Simulation summary

formula	symmetry	system	functional	remark	result	experiment
Y2Zr2S7	C2/m	-	DFT (r2SCAN)	-	hole conductivity effective mass (directional harmonic mean) 0.717 mₑ	-
Sr2ZrPbO6	Pmna	-	DFT-PBEsol	doubtful	hole conductivity effective mass (directional harmonic mean) 0.803 mₑ	-
CS14	R-3m	under biaxial strain of +3% in the (0001) plane	rVV10	-	hole conductivity effective mass (directional harmonic mean) 2.682 mₑ; strain energy per atom 3.055 meV per atom; mean in-plane stress σ∥ (positive = tensile) 0.596 GPa	-
PtGeO	Pca2_1	-	mBJ	-	hole conductivity effective mass (directional harmonic mean) 1.494 mₑ	-
CdZnTe2	P-4m2	+3% [110] uniaxial strain, lateral dimensions fixed	GLLB-SC	-	hole conductivity effective mass (directional harmonic mean) 0.200 mₑ	-
FePb2TaO6	I4/m	-	DFT-PBEsol	not the ground state; doubtful: the gap is so narrow that the bands may be inverted	hole conductivity effective mass (directional harmonic mean) 0.786 mₑ	-
MgCu2SiS4	I-42m	-	DFT (r2SCAN)	-	hole conductivity effective mass (directional harmonic mean) 0.753 mₑ; Hill-averaged shear modulus GH 31.56 GPa; Hill-averaged Young's modulus 83.71 GPa; elastic stiffness coefficient c11 111.4 GPa; elastic stiffness coefficient c12 71.56 GPa	-
Cs2MgZnP2	P-4m2	-	DFT-PBEsol	doubtful	hole conductivity effective mass (directional harmonic mean) 0.359 mₑ	-
Al2Se3S2	Cm	-1% uniaxial strain along [010]	DFT-PBEsol	-	hole conductivity effective mass (directional harmonic mean) 2.404 mₑ; strain energy per atom 0.788 meV per atom; longitudinal stress in uniaxial tension (+) or compression (−) -1.030 GPa	-
RaAg2SiTe4	I222	-	DFT (r2SCAN)	doubtful: the gap is so narrow that the bands may be inverted	hole conductivity effective mass (directional harmonic mean) 0.304 mₑ	-
Hf6N6TeS2	P-31m	-	DFT-PBEsol	doubtful	hole conductivity effective mass (directional harmonic mean) 0.402 mₑ	-
Sb2S3	R-3c	-	DFT (r2SCAN)	-	hole conductivity effective mass (directional harmonic mean) 0.781 mₑ; median photon energy of the optical transitions 3.742 eV	-
Li4Bi2Al2Se3S5	P1	at the lattice parameters of Li4Tl2Al2Se3S5	DFT-PBEsol	-	hole conductivity effective mass (directional harmonic mean) 0.919 mₑ	-
RbTaP2O8	C2/m	+1% uniaxial strain along [001]	hybrid DFT (HSE06)	doubtful	hole conductivity effective mass (directional harmonic mean) 3.576 mₑ	-
Ba2SrTa2O8	R-3m	at the lattice parameters of Ba2SrV2O8	SOGGA	-	hole conductivity effective mass (directional harmonic mean) 2.545 mₑ	-
LaCuOSe	P4/nmm	-	SCAN+rVV10	-	hole conductivity effective mass (directional harmonic mean) 0.664 mₑ	LaCuOSe (P4/nmm): hole mass = 1.6 m_e (film, 1.7e+21 carriers per cm³, Mg-doped, degenerate, Drude analysis with Hall data, free-carrier absorption)
In3BP2As2	Cmm2	-	HLE17	doubtful	hole conductivity effective mass (directional harmonic mean) 0.153 mₑ	-
InGaP2	P3m1	+3% (0001) biaxial strain, out-of-plane dimension fixed	DFT (r2SCAN)	-	hole conductivity effective mass (directional harmonic mean) 0.224 mₑ; strain energy per atom 21.23 meV per atom; mean in-plane stress σ∥ (positive = tensile) 4.748 GPa	-
C14H8N2Se3	Pca2_1	at a pressure of 2 GPa	r²SCAN+D3(BJ)	-	hole conductivity effective mass (directional harmonic mean) 3.428 mₑ	-
C18H8N4O2	C2/m	at 1 GPa	SG4	-	hole conductivity effective mass (directional harmonic mean) 1.787 mₑ	-
C3NH5Cl	-	2D form	mBEEF	doubtful	hole conductivity effective mass (directional harmonic mean) 2.885 mₑ	-
MgLi2SiS4	I-42m	-	DFT-PBEsol	-	hole conductivity effective mass (directional harmonic mean) 1.424 mₑ; Hill-averaged shear modulus GH 18.57 GPa; Hill-averaged Young's modulus 49.09 GPa; elastic stiffness coefficient c11 68.14 GPa; elastic stiffness coefficient c12 45.25 GPa	-
C4H9NSe3	P212121	-	DFT (LDA)	-	hole conductivity effective mass (directional harmonic mean) 1.477 mₑ	-
LaLuO3	P3m1	under biaxial strain of -1.6% in the (11-20) plane	DFT-PBEsol	doubtful	hole conductivity effective mass (directional harmonic mean) 1.148 mₑ	-